PBEsol run on KLuO2 (No. 194), point defect Va_Lu^{×}, 32-atom cell finished: mean radial shift ⟨Δr⟩ of the defect's first neighbours (negative if inward) = 0.244 Å, maximum host-atom displacement = 0.249 Å
r2SCAN run on ScPdGa (No. 187), point defect Sc_Ga^{×}, 36-atom cell finished: mean radial shift ⟨Δr⟩ of the defect's first neighbours (negative if inward) = 0.038 Å, maximum host-atom displacement = 0.248 Å
r2SCAN+D3(BJ) run on NbW3S7Te (No. 156), point defect Va_S^{×} (site 1 of 7), 36-atom cell finished: mean radial shift ⟨Δr⟩ of the defect's first neighbours (negative if inward) = -0.015 Å, maximum host-atom displacement = 0.057 Å
r2SCAN run on HfTiGe (P4/nmm), neutral Ge vacancy, 24-atom cell finished: mean radial shift ⟨Δr⟩ of the defect's first neighbours (negative if inward) = -0.010 Å, maximum host-atom displacement = 0.106 Å
r2SCAN run on Ti2TaMo2 (No. 166), point defect Ta_Ti^{×}, 35-atom cell finished: mean radial shift ⟨Δr⟩ of the defect's first neighbours (negative if inward) = 0.007 Å, maximum host-atom displacement = 0.015 Å
PBEsol run on GdCo2Si2 (I4/mmm), neutral Si vacancy, 40-atom cell finished: mean radial shift ⟨Δr⟩ of the defect's first neighbours (negative if inward) = -0.024 Å, maximum host-atom displacement = 0.071 Å
r2SCAN run on SrZn2GeSi (No. 107), point defect Va_Sr^{×}, 25-atom cell finished: mean radial shift ⟨Δr⟩ of the defect's first neighbours (negative if inward) = -0.040 Å, maximum host-atom displacement = 0.082 Å
r2SCAN run on Al7P6As (No. 160), point defect Va_Al^{×} (site 7 of 7), 56-atom cell finished: mean radial shift ⟨Δr⟩ of the defect's first neighbours (negative if inward) = 0.050 Å, maximum host-atom displacement = 0.074 Å
r2SCAN run on Rh2Al3 (No. 164), point defect Va_Al^{×} (6-fold site), 30-atom cell finished: mean radial shift ⟨Δr⟩ of the defect's first neighbours (negative if inward) = -0.025 Å, maximum host-atom displacement = 0.044 Å
r2SCAN run on Cu9ZnGa2 (P4/mmm), neutral Zn-on-Cu antisite (site 3 of 4), 48-atom cell finished: mean radial shift ⟨Δr⟩ of the defect's first neighbours (negative if inward) = 0.020 Å, maximum host-atom displacement = 0.054 Å
r2SCAN run on Zr6N2O (No. 58), point defect Va_O^{×}, 36-atom cell finished: mean radial shift ⟨Δr⟩ of the defect's first neighbours (negative if inward) = 0.052 Å, maximum host-atom displacement = 0.068 Å
r2SCAN run on Ca2Cu4ZnGa3 (No. 115), point defect Va_Cu^{×} (site 3 of 3), 30-atom cell finished: mean radial shift ⟨Δr⟩ of the defect's first neighbours (negative if inward) = -0.017 Å, maximum host-atom displacement = 0.444 Å
r2SCAN run on BaPt2Ga2 (No. 129), point defect Va_Pt^{×} (5-fold site), 30-atom cell finished: mean radial shift ⟨Δr⟩ of the defect's first neighbours (negative if inward) = 0.277 Å, maximum host-atom displacement = 0.286 Å
r2SCAN run on CaNi2In2 (No. 139), point defect Ca_In^{×}, 25-atom cell finished: mean radial shift ⟨Δr⟩ of the defect's first neighbours (negative if inward) = 0.113 Å, maximum host-atom displacement = 0.125 Å
r2SCAN run on ZrPd6Zn (No. 123), point defect Zn_Pd^{×} (site 2 of 2), 32-atom cell finished: mean radial shift ⟨Δr⟩ of the defect's first neighbours (negative if inward) = -0.016 Å, maximum host-atom displacement = 0.107 Å
r2SCAN run on PtAl8 (No. 139), point defect Va_Al^{×} (next to 11 Al and 1 Pt), 27-atom cell finished: mean radial shift ⟨Δr⟩ of the defect's first neighbours (negative if inward) = -0.026 Å, maximum host-atom displacement = 0.129 Å